Calculations on a neutral Cd vacancy (site 6 of 6) in Cd6HgTe7 [R3m] (42-atom cell, from the pure elements) with r2SCAN yield a formation enthalpy of 2.8 eV. With PBEsol, we obtain for a neutral As vacancy (site 2 of 2) in Y8SiAs4S3 [R-3m] (32-atom cell, from the pure elements) a formation enthalpy of 3.6 eV.